With r2SCAN meta-GGA, we obtain for a Zn atom (bonded to 4 O; 3.70 Å from the defect) at interstitial H (charge -1; as H on metal; nearest metals Zn at 1.6 Å, Zn at 1.7 Å, Ga at 3.3 Å, Zn at 3.4 Å and Zn at 3.5 Å) in amorphous Ga-Zn oxide (Ga:Zn = 1:5) (remark: not checked against measurements; a learned potential made the glass; usually not the lowest form at this charge; includes a lasting rearrangement of the glass; without the cell's charged background, about 0.2 eV higher per unit of positive charge; with the core hole its sign may differ) a Zn 1s binding energy shift without final-state effects, relative to the Zn average in the defect-free film of -0.29 eV and an initial-state chemical shift of the Zn 1s XPS binding energy from the same atom's defect-free value of 0.10 eV. With r2SCAN meta-GGA, we obtain for a Zn atom (bonded to 4 O; 3.61 Å from the defect) at an O vacancy holding two H (charge +2; as one H on metal and a hydroxyl; the missing O was bonded to 2 Ga and 1 Zn; nearest metals Ga at 1.9 Å, Ga at 1.9 Å, Ga at 2.9 Å, Zn at 3.0 Å and Zn at 3.3 Å) in amorphous GaZnO_x (Ga/Zn = 1/2) (remark: not checked against measurements; a learned potential made the glass; without the cell's charged background, about 0.2 eV higher per unit of positive charge; with the core hole its sign may differ) a Zn 1s binding energy shift without final-state effects, relative to the Zn average in the defect-free film of 0.17 eV and an initial-state chemical shift of the Zn 1s XPS binding energy from the same atom's defect-free value of 0.05 eV. Calculations on a Zn atom (bonded to 4 O; 2.98 Å from the defect) at an O vacancy with two H 4.3 Å away (charge 0; as two H on metals; the missing O was bonded to 4 In; the metals nearest to the vacant site are In at 2.2 Å, In at 2.7 Å, In at 2.7 Å, In at 2.9 Å and Zn at 3.0 Å) in amorphous In-Zn oxide (In:Zn = 1:2) with r2SCAN meta-GGA (remark: not checked against measurements; a learned potential made the glass; includes a lasting rearrangement of the glass; with the core hole its sign may differ) yield a Zn 1s binding energy shift without final-state effects, relative to the Zn average in the defect-free film of -0.25 eV and an initial-state chemical shift of the Zn 1s XPS binding energy from the same atom's defect-free value of -0.05 eV. Calculations on a Zn atom (bonded to 4 O; 3.91 Å from the defect) at an O vacancy holding one H (charge +1; as H on metal; the missing O was bonded to 2 Ga and 1 Zn; nearest metals Ga at 2.1 Å, Zn at 2.4 Å, Ga at 2.5 Å, Ga at 2.6 Å and Zn at 3.2 Å) in amorphous GaZnO_x (Ga/Zn = 2/1) with r2SCAN meta-GGA (remark: not checked against measurements; a learned potential made the glass; without the cell's charged background, about 0.2 eV higher per unit of positive charge; with the core hole its sign may differ) yield a Zn 1s binding energy shift without final-state effects, relative to the Zn average in the defect-free film of -0.01 eV and an initial-state chemical shift of the Zn 1s XPS binding energy from the same atom's defect-free value of 0.14 eV. Calculations on a Zn atom (bonded to 3 O and 1 H; to 4 O without the defect; 1.94 Å from the defect) at an O vacancy holding two H (charge +2; as one H on metal and a hydroxyl; the missing O was bonded to 1 In and 3 Zn; nearest metals In at 1.9 Å, Zn at 2.2 Å, Zn at 2.2 Å, Zn at 2.3 Å and In at 3.3 Å) in amorphous InZnO_x (In/Zn = 1/3) with r2SCAN meta-GGA (remark: not checked against measurements; a learned potential made the glass; without the cell's charged background, about 0.2 eV higher per unit of positive charge; with the core hole its sign may differ) yield a Zn 1s binding energy shift without final-state effects, relative to the Zn average in the defect-free film of 0.64 eV and an initial-state chemical shift of the Zn 1s XPS binding energy from the same atom's defect-free value of 0.80 eV.